First-principles data

[harmonic transition-state theory on optB88-vdW//rev-vdW-DF2] dissociation of adsorbed MoOI2 into adsorbed MoI2 and O on Mo(321) (remark: the same calculation in rev-vdW-DF2 missed its lab check on barriers; the barrier may be far too high, as the path may not begin at the reactant's lowest pose): log₁₀(k_−1/s⁻¹), reverse step, per site with θ = 1 for each reacting adsorbate, T = 300 °C = 5.7